DFT results

RPBE//rev-vdW-DF2 gives the reaction MoCp(CO)(NO)* → MoCp(NO)* + CO* on Mo(110) (remark: this method puts whole depositions too far uphill) a reaction energy relative to isolated adsorbed species, without coadsorbate interactions of 0.71 eV.